Calculated properties

Task: estimate the B3PW91 result for SnSr2S3 (#15).
Answer: median optical transition energy 5.589 eV

Q: What does GW (G0W0@r2SCAN) give for CuLaSO (#160)?
A: The median optical transition energy is 6.976 eV.

Task: estimate the EV93 result for beta-magnesium molybdate (#12).
Answer: median optical transition energy 7.455 eV

Task: estimate the GGA-PBEsol result for RhCo3As4P4 (#1).
Answer: median optical transition energy 2.656 eV and enthalpy of mixing ΔH_mix from the P21/c end members RhAsP and CoAsP 15.90 meV atom⁻¹

Task: estimate the sX-LDA result for NbMg4SbAs6 (#8).
Answer: median optical transition energy 3.124 eV

Task: estimate the revTPSS result for an In-for-Ga substitution (InGa) (site 3 of 3) in AlGa5N5As (#143) (20% In-doped).
Answer: median optical transition energy 5.559 eV

Task: estimate the GGA-PBEsol result for Hg2Mg3Se3Te2 (Cm).
Answer: median optical transition energy 4.158 eV

Q: What does HSE give for Cu2SiSeTe2 (#36)?
A: The median optical transition energy is 4.013 eV.

Task: estimate the r²SCAN result for HgGeO3 (#167).
Answer: median optical transition energy 7.723 eV

Task: estimate the GW (G0W0@r2SCAN) result for ordered Sn2HgSe1.5Te1.5 (#6).
Answer: median optical transition energy 2.430 eV

Task: estimate the r²SCAN result for In3Os (#136).
Answer: median optical transition energy 3.147 eV

Q: What does r2SCAN+rVV10 give for ZrTeSe4 (#10)?
A: The median optical transition energy is 2.711 eV.